Simulation summary

## hydrogen interstitial (H_i) in amorphous InGaZnO$_4$, 168-atom sample no. 2
HSE06 + transition-state theory with r²SCAN prefactors results
remark: a learned potential made the glass; the activation energy is too high, to judge by measurements
log10(D [cm²/s]) (q = +1, T = 100 °C): -16.4
log10(D [cm²/s]) (q = +1, T = 200 °C): -13.3
log10(D [cm²/s]) (q = +1, T = 300 °C): -11.3
log10(D [cm²/s]) (q = +1, T = 400 °C): -9.9

## Cu(111) with Al in a quarter of its top layer
RPBE results
remark: the added element's arrangement is assumed
electron work function: 4.56 eV

## gas-phase reaction Hf(SiH3)(NMe2)3 → Hf(NMe2)3 + SiH3
CCSD(T)//PBE0-D3(BJ) results
remark: not checked against measurements
bond strength as the dissociation enthalpy at T = 298 K: 301.2 kJ mol⁻¹

## a-Si$_3$N$_4$ with 4.3 NH$_2$/nm² and 4.3 NH/nm², tricarbonyl(trimethylenemethane)ruthenium adsorbed on a full inhibitor layer of 1,2,4-triazole (bound by triazole + NH2* → C2H2N3* + NH3; 3.4 per nm²), less one molecule per cell,, 1.16 nm² cell
transition-state theory on r²SCAN+rVV10 results
remark: not checked against measurements; one patch of a glass that a learned potential made; the slab has a lower form; with estimated vibrations
k$_B$ T² d ln k$_{des}$/dT for molecular desorption at 250 °C: 0.70 eV
base-10 logarithm of the Arrhenius A factor for non-dissociative desorption in s⁻¹ at 250 °C: 17.6
log10 of the first-order rate constant for molecular desorption in s⁻¹ at 150 °C: 9.2
log10 of the first-order rate constant for molecular desorption in s⁻¹ at 250 °C: 10.8
log10 of the first-order rate constant for molecular desorption in s⁻¹ at 350 °C: 11.9

## SrTiO$_3$/BaTiO$_3$ superlattice (perovskite structure, (111) orientation), 3 and 1 cation planes in turn, stress-free, space group Cm
r²SCAN+rVV10 results
remark: not checked against measurements
mean bond distance around Sr: 2.765 angstrom
shortest Sr bond length: 2.691 angstrom
effective coordination number of Sr: 11.9
maximum displacement of strontium atoms from their ideal sites: 0.08 angstrom
mean bond distance around Ba: 2.790 angstrom
shortest Ba bond length: 2.741 angstrom

## γ-indium(II) selenide in R3m, no. 160, point defect $\mathrm{Cl_{i}}$
r²SCAN+rVV10 with HSE06 band edges results
remark: a lower state may be missing
maximum stable charge state: 1 e
minimum stable charge state: -1 e

## AlF$_3$ adspecies on the Al termination of RuAl(100)
rev-vdW-DF2 results
remark: this method missed its lab check on binding energies
adsorption free energy in the harmonic approximation at 200 °C and 10 Pa: -1.41 eV
adsorption free energy in the harmonic approximation at 300 °C and 10 Pa: -1.15 eV
adsorption free energy in the harmonic approximation at 400 °C and 10 Pa: -0.89 eV

## the Σ3 (110)/(114)[1-10] asymmetric tilt grain boundary in CsCl-type IrAl
RPBE results
remark: not checked against measurements
γ$_{GB}$: 1.092 J/m²

## gaseous TiMeF, name: fluoro(methyl)titanium
ωB97M-V//ωB97X-D3(BJ) results
remark: not checked against measurements
vertical ionization energy: 7.39 eV
adiabatic ionisation potential (AIP): 7.19 eV
EA_vert: 0.67 eV
AEA: 0.73 eV
vertical photodetachment energy of the anion: 0.73 eV

## diamond-cubic Ge in Fd-3m, Sn on Ge's site, neutral, 1e20 defects/cm³
HSE06 (partly with r²SCAN force constants) + T-matrix and Boltzmann transport results
remark: the same calculation in r2SCAN missed its lab check
lattice thermal conductivity at 300 K with a boundary scattering length of 20 nm: 7.83 W/m-K
lattice thermal conductivity at 300 K with a boundary scattering length of 100 nm: 16.4 W/m-K
lattice thermal conductivity at 300 K with a boundary scattering length of 1000 nm: 29.8 W/m-K

## cristobalite-like germanium(IV) selenide in I$\bar{4}$2d, no. 122, point defect $\mathrm{As_{Se}}$
hybrid DFT (HSE06) results
remark: the host's gap may be too narrow; not checked against measurements
transition level ε(+/0) measured from the VBM: 0.45 eV
transition level ε(+/0) measured down from the CBM: 2.02 eV
transition level ε(0/-) measured from the VBM: 1.37 eV
transition level ε(0/-) measured down from the CBM: 1.11 eV

## InBi (indium monobismuthide) in P4/nmm, no. 129, r2SCAN structure
r²SCAN + Boltzmann transport with a constant relaxation time results
remark: this method missed its lab check on Hall coefficients for a constant mean free path; without dispersion, so weakly bound layers or chains may lie too far apart; the mean Hall coefficient's sign depends on the scattering that is assumed
ordinary R$_H$ at 295 K (H ∥ a, low-field limit, negative if electron-like): -9.04 ×10⁻¹⁰ m³/C
low-field ordinary Hall coeff. (295 K, B ∥ c, n-type negative): -4.80 ×10⁻¹⁰ m³/C
direction-averaged ordinary low-field Hall coefficient R$_H$ at 295 K (negative for electrons): -7.63 ×10⁻¹⁰ m³/C